With r2SCAN+U, we obtain for AgCr₃O₈ (C2/m) a magnetization allowing for noncollinear spins of 0.00 T and a stabilization energy of the lowest collinear or noncollinear state relative to the ferromagnet of 5 meV per magnetic atom.